Calculated properties

compound, space group, case, theory, adsorption energy of the undissociated H₂O molecule with the r²SCAN meta-GGA [eV]
tetragonal HfTiSb, "I4/mmm, tetragonal", (001) surface, r2SCAN, -0.75
monoclinic Ni₃PdGe₄, "P2₁/m, monoclinic", (012) surface, r2SCAN, -0.28
hexagonal iron germanide, "P6/mmm, hexagonal", (0001) surface, r2SCAN, -0.17
cubic FeGa₄, "Im3̄m, cubic", (100) surface, r2SCAN, -0.53